Calculated properties

At the PET-MAD-S 1.6 (machine-learned potential) level, neutral V<sub>Rb</sub> in AgRb<sub>2</sub>Br<sub>3</sub>Cl (Amm2) (28-atom supercell, referenced to the pure elements) shows a defect formation enthalpy ΔH<sub>f</sub> of 4.34 eV.